Calculated properties

Calculations on an O atom (bonded to 1 In and 2 Ga at 1.84 to 2.19 Å) in amorphous InGaZnO4 (cooled at 3 K/ps) (defect-free, quenched sample 2) with DFT (r2SCAN) (remark: such values missed their lab check; a learned potential made the glass) yield a quadrupole coupling C_Q of ¹⁷O of 5.36 MHz and a field-gradient asymmetry η of 0.70.
Calculations on an O atom (bonded to 1 Ga and 2 Zn at 1.79 to 1.95 Å) in amorphous In-Ga-Zn oxide (In:Ga:Zn = 1:3:6) (defect-free, quenched sample 1) with LAK on r2SCAN geometries (remark: such values missed their lab check; a learned potential made the glass) yield a quadrupole coupling C_Q of ¹⁷O of 5.00 MHz.
Calculations on an O atom (bonded to 2 In, 1 Ga and 1 Zn; to 1 In, 1 Ga and 1 Zn without the defect; 3.31 Å from the defect) at interstitial H (charge -1; as a hydroxyl; nearest metals Zn at 2.5 Å, In at 2.7 Å, Zn at 2.7 Å, In at 3.0 Å and Ga at 3.1 Å) in amorphous In-Ga-Zn-O (In:Ga:Zn = 2:2:1) with HSE06 on r2SCAN geometries (remark: such values missed their lab check; a learned potential made the glass; metals trap two of the electrons, and in HSE06 such forms are almost never as stable as charge +1; the sign means little, as η is near 1) yield a quadrupole coupling C_Q of ¹⁷O of 3.87 MHz.
Calculations on an O atom (bonded to 3 In and 1 Zn at 1.99 to 2.28 Å) (the lower in coupling of 2 such) in amorphous In-Ga-Zn-O (In:Ga:Zn = 5:1:3) (quenched structure 3, no defects) with DFT (r2SCAN) (remark: such values missed their lab check; a learned potential made the glass) yield a quadrupole coupling C_Q of ¹⁷O of -2.76 MHz and a field-gradient asymmetry η of 0.32.
Calculations on an O atom (bonded to 1 In, 1 Ga and 2 Zn; 2.81 Å from the defect) at an O vacancy holding one H (charge -1; as H on metal; the missing O was bonded to 1 In, 1 Ga and 1 Zn; nearest metals Ga at 1.8 Å, Zn at 2.0 Å, In at 2.5 Å, Zn at 3.0 Å and Zn at 3.3 Å) in amorphous In-Ga-Zn oxide (In:Ga:Zn = 2:1:2) with DFT (r2SCAN) (remark: such values missed their lab check; a learned potential made the glass; it may ionize in a larger cell; metals trap two of the electrons, and in HSE06 such forms are almost never as stable as charge +1; includes a lasting rearrangement of the glass) yield a quadrupole coupling C_Q of ¹⁷O of -1.70 MHz and a field-gradient asymmetry η of 0.89.
Calculations on an O atom (bonded to 2 In and 2 Ga; 2.50 Å from the defect) at an O vacancy holding one H (charge -1; as H on metal; the missing O was bonded to 3 In and 1 Ga; nearest metals Ga at 1.4 Å, In at 2.0 Å, In at 2.5 Å, In at 3.6 Å and Ga at 3.9 Å) in amorphous In-Ga-Zn oxide (In:Ga:Zn = 3:1:1) with LAK on r2SCAN geometries (remark: such values missed their lab check; a learned potential made the glass; metals trap two of the electrons, and in HSE06 such forms are almost never as stable as charge +1) yield a quadrupole coupling C_Q of ¹⁷O of 2.29 MHz.
With LAK on r2SCAN geometries, we obtain for an O atom (bonded to 3 In and 1 Zn at 2.06 to 2.29 Å) in amorphous In-Ga-Zn oxide (In:Ga:Zn = 2:1:1) (defect-free, quenched sample 5) (remark: such values missed their lab check; a learned potential made the glass; the sign means little, as η is near 1) a quadrupole coupling C_Q of ¹⁷O of 2.84 MHz.
With LAK on r2SCAN geometries, we obtain for an O atom (bonded to 1 In, 1 Ga and 1 Zn; 3.57 Å from the defect) at interstitial H (charge -1; as H on metal; nearest metals Zn at 1.7 Å, Zn at 2.1 Å, Ga at 2.5 Å, In at 3.2 Å and Zn at 3.4 Å) in amorphous In-Ga-Zn-O (In:Ga:Zn = 1:3:2) (remark: such values missed their lab check; a learned potential made the glass; usually not the lowest form at this charge) a quadrupole coupling C_Q of ¹⁷O of 4.68 MHz.